Simulation summary

Formula & Space group & Method & Result \\
\hline
LiTl3S2 & C2/m & r2SCAN+SOC & energy separation of the spin-split valence bands 0.00 meV; spin-splitting coefficient α_VB 0.00 eV Å; conduction-electron spin splitting 0.00 meV; CB spin-splitting coefficient α 0.00 eV Å \\
Na2LaYF8 & I-4m2 & r2SCAN+SOC & energy separation of the spin-split valence bands 0.00 meV; conduction-electron spin splitting 5 meV \\
Rb2CdGeBr6 & R-3 & r2SCAN+SOC & energy separation of the spin-split valence bands 0.00 meV; spin-splitting coefficient α_VB 0.00 eV Å; conduction-electron spin splitting 0.00 meV; CB spin-splitting coefficient α 0.00 eV Å \\
Pb2NbO2(SeO3)2Cl & P21 & r2SCAN+SOC & energy separation of the spin-split valence bands 2 meV; conduction-electron spin splitting 0.00 meV \\
Ti2CoRhBi2 & Pm & r2SCAN+SOC & energy separation of the spin-split valence bands 0.00 meV; spin-splitting coefficient α_VB 0.09 eV Å; conduction-electron spin splitting 15 meV; CB spin-splitting coefficient α 0.13 eV Å \\
PbPtTiO6 & P-31c & r2SCAN+SOC & energy separation of the spin-split valence bands 0.00 meV; spin-splitting coefficient α_VB 0.00 eV Å; conduction-electron spin splitting 0.00 meV; CB spin-splitting coefficient α 0.00 eV Å \\
C18H14F4I2N4 & C2/m & r2SCAN+SOC & energy separation of the spin-split valence bands 0.00 meV; spin-splitting coefficient α_VB 0.00 eV Å; conduction-electron spin splitting 0.00 meV; CB spin-splitting coefficient α 0.00 eV Å \\
In2HfF6 & P-3m1 & r2SCAN+SOC & energy separation of the spin-split valence bands 0.00 meV; spin-splitting coefficient α_VB 0.00 eV Å; conduction-electron spin splitting 0.00 meV; CB spin-splitting coefficient α 0.00 eV Å \\
RbNaYF5 & C2/c & r2SCAN+SOC & energy separation of the spin-split valence bands 0.00 meV; spin-splitting coefficient α_VB 0.00 eV Å; conduction-electron spin splitting 0.00 meV; CB spin-splitting coefficient α 0.00 eV Å \\
NaTl2InBr4 & P2/m & r2SCAN+SOC & energy separation of the spin-split valence bands 0.00 meV; spin-splitting coefficient α_VB 0.00 eV Å; conduction-electron spin splitting 0.00 meV; CB spin-splitting coefficient α 0.00 eV Å \\
TlBiSe2 & R-3m & r2SCAN+SOC & energy separation of the spin-split valence bands 0.00 meV; spin-splitting coefficient α_VB 0.00 eV Å; conduction-electron spin splitting 0.00 meV; CB spin-splitting coefficient α 0.00 eV Å \\
C6H12F6O8S4Sr & C2/c & r2SCAN+SOC & energy separation of the spin-split valence bands 0.00 meV; spin-splitting coefficient α_VB 0.00 eV Å; conduction-electron spin splitting 0.00 meV; CB spin-splitting coefficient α 0.00 eV Å \\
CsTlOsO4 & I-4 & r2SCAN+SOC & energy separation of the spin-split valence bands 12 meV; conduction-electron spin splitting 59 meV; CB spin-splitting coefficient α 0.23 eV Å \\
Sr4Nb2O9 & Immm & r2SCAN+SOC & energy separation of the spin-split valence bands 0.00 meV; spin-splitting coefficient α_VB 0.00 eV Å; conduction-electron spin splitting 0.00 meV; CB spin-splitting coefficient α 0.00 eV Å \\
Fr3RbTe2O8 & P-3m1 & r2SCAN+SOC & energy separation of the spin-split valence bands 0.00 meV; spin-splitting coefficient α_VB 0.00 eV Å; conduction-electron spin splitting 0.00 meV; CB spin-splitting coefficient α 0.00 eV Å \\
seligmannite PbCuAsS3 & - & r2SCAN+SOC & energy separation of the spin-split valence bands 0.00 meV; spin-splitting coefficient α_VB 0.11 eV Å; conduction-electron spin splitting 260 meV; CB spin-splitting coefficient α 1.2 eV Å \\
Na2AcTcN4 & Pmn21 & r2SCAN+SOC & energy separation of the spin-split valence bands 4 meV; spin-splitting coefficient α_VB 0.09 eV Å; conduction-electron spin splitting 37 meV \\
KNa3MoO5 & C2/m & r2SCAN+SOC & energy separation of the spin-split valence bands 0.00 meV; spin-splitting coefficient α_VB 0.00 eV Å; conduction-electron spin splitting 0.00 meV; CB spin-splitting coefficient α 0.00 eV Å \\
Cs2TlInCl4 & P2/m & r2SCAN+SOC & energy separation of the spin-split valence bands 0.00 meV; spin-splitting coefficient α_VB 0.00 eV Å; conduction-electron spin splitting 0.00 meV; CB spin-splitting coefficient α 0.00 eV Å \\
K3Ca2SbO6 & C2/m & r2SCAN+SOC & energy separation of the spin-split valence bands 0.00 meV; spin-splitting coefficient α_VB 0.00 eV Å; conduction-electron spin splitting 0.00 meV; CB spin-splitting coefficient α 0.00 eV Å \\
Ac2GeI2 & R-3m & r2SCAN+SOC & energy separation of the spin-split valence bands 0.00 meV; spin-splitting coefficient α_VB 0.00 eV Å; conduction-electron spin splitting 0.00 meV; CB spin-splitting coefficient α 0.00 eV Å \\
Cs3AuHF & P21/m & r2SCAN+SOC & energy separation of the spin-split valence bands 0.00 meV; spin-splitting coefficient α_VB 0.00 eV Å; conduction-electron spin splitting 0.00 meV; CB spin-splitting coefficient α 0.00 eV Å \\
Cs2ZnSe2 & Ibam & r2SCAN+SOC & energy separation of the spin-split valence bands 0.00 meV; spin-splitting coefficient α_VB 0.00 eV Å; conduction-electron spin splitting 0.00 meV; CB spin-splitting coefficient α 0.00 eV Å \\
ordered Rb0.5Li1.5S & C2/m & r2SCAN+SOC & energy separation of the spin-split valence bands 0.00 meV; spin-splitting coefficient α_VB 0.00 eV Å; conduction-electron spin splitting 0.00 meV; CB spin-splitting coefficient α 0.00 eV Å \\